First-principles data

Within HSE06@PBE, a neutral N self-interstitial in InGa3Al2N6 in Cm (24-atom simulation cell) is found to have a computed width of the largest electronic gap close to EF of 2.015 eV, a computed HOMO-LUMO energy gap ΔEHL of 2.015 eV, a total spin moment per cell of 1 μB and a highest spin moment of any atom of 0.218 μB.